r²SCAN run on Sr₂Au₃Sb (Fmmm) finished: maximum ρλ over the transport axes = 343 ×10⁻¹⁶ Ω m²
r²SCAN run on CaSn (Cmcm) finished: maximum ρλ over the transport axes = 45.8 ×10⁻¹⁶ Ω m²
r2SCAN+rVV10 run on La4BiSb2As (P2/m) finished: maximum ρλ over the transport axes = 321 ×10⁻¹⁶ Ω m²
r²SCAN run on FeNi₂Ga₃ (P4/mmm) finished: maximum ρλ over the transport axes = 15.7 ×10⁻¹⁶ Ω m²
r2SCAN+U+rVV10 run on TlCr₂Br₆ (P-31m) finished: maximum ρλ over the transport axes = 205 ×10⁻¹⁶ Ω m², transport spin polarization = 100 %
r²SCAN run on Mg₄RhPt₂Au (R-3m) finished: maximum ρλ over the transport axes = 9.91 ×10⁻¹⁶ Ω m²
r²SCAN run on TiAgB (R-3m) finished: maximum ρλ over the transport axes = 27.9 ×10⁻¹⁶ Ω m²
r²SCAN run on Ru₂NbAl (P4/mmm) finished: maximum ρλ over the transport axes = 49.8 ×10⁻¹⁶ Ω m²
r²SCAN run on MgCuBi (P63mc) finished: maximum ρλ over the transport axes = 37.7 ×10⁻¹⁶ Ω m²
r²SCAN run on La3YAl2 (Pmc21) finished: maximum ρλ over the transport axes = 33.9 ×10⁻¹⁶ Ω m²
r²SCAN run on Sr₂Ir₃InGa₄ (P-4m2) finished: maximum ρλ over the transport axes = 49.6 ×10⁻¹⁶ Ω m²
r²SCAN run on Nd₅Co₂₁B₄ (P6/mmm) finished: maximum ρλ over the transport axes = 26.1 ×10⁻¹⁶ Ω m², transport spin polarization = 53 %